{"compound": "TiGa4O8", "space_group": "C2/m", "system": "temperature: 300", "method": "Boltzmann equation in the hybrid HSE06", "orientationally averaged κ_ph at room temperature from the BTE with HSE06 force constants [W/m-K]": 9.87, "lattice contribution to the thermal conductivity at room temperature, minimized over direction (Boltzmann equation, HSE06 hybrid functional) [W/m-K]": 5.03, "lattice thermal conductivity anisotropy ratio κ_max/κ_min at room temperature (BTE, HSE06)": 3.34, "mean frequency-normalised phonon linewidth at room temperature from HSE06 Boltzmann transport [%]": 2.59, "coherence (tunnelling) conductivity normalised to total κ_L at room temperature (HSE06 + BTE) [%]": 5.26}
{"compound": "MgCaGeO4", "space_group": "Pnma", "system": "temperature: 300", "method": "Boltzmann equation in the hybrid HSE06", "orientationally averaged κ_ph at room temperature from the BTE with HSE06 force constants [W/m-K]": 6.01, "lattice contribution to the thermal conductivity at room temperature, minimized over direction (Boltzmann equation, HSE06 hybrid functional) [W/m-K]": 4.53, "lattice thermal conductivity anisotropy ratio κ_max/κ_min at room temperature (BTE, HSE06)": 1.54, "mean frequency-normalised phonon linewidth at room temperature from HSE06 Boltzmann transport [%]": 1.84, "coherence (tunnelling) conductivity normalised to total κ_L at room temperature (HSE06 + BTE) [%]": 6.36}
{"compound": "SrGeTeO6", "space_group": "P312", "system": "temperature: 300", "method": "Boltzmann equation in the hybrid HSE06", "orientationally averaged κ_ph at room temperature from the BTE with HSE06 force constants [W/m-K]": 10.12, "lattice contribution to the thermal conductivity at room temperature, minimized over direction (Boltzmann equation, HSE06 hybrid functional) [W/m-K]": 5.47, "lattice thermal conductivity anisotropy ratio κ_max/κ_min at room temperature (BTE, HSE06)": 2.28, "mean frequency-normalised phonon linewidth at room temperature from HSE06 Boltzmann transport [%]": 1.04, "coherence (tunnelling) conductivity normalised to total κ_L at room temperature (HSE06 + BTE) [%]": 1.98}
{"compound": "scheelite SrWO4", "space_group": "I41/a", "system": "temperature: 300", "method": "Boltzmann equation in the hybrid HSE06", "orientationally averaged κ_ph at room temperature from the BTE with HSE06 force constants [W/m-K]": 2.57, "lattice contribution to the thermal conductivity at room temperature, minimized over direction (Boltzmann equation, HSE06 hybrid functional) [W/m-K]": 2.50, "lattice thermal conductivity anisotropy ratio κ_max/κ_min at room temperature (BTE, HSE06)": 1.04, "mean frequency-normalised phonon linewidth at room temperature from HSE06 Boltzmann transport [%]": 2.43, "coherence (tunnelling) conductivity normalised to total κ_L at room temperature (HSE06 + BTE) [%]": 9.66, "observed": "thermal conductivity 3 W/(m K) (single crystal, 298 K)"}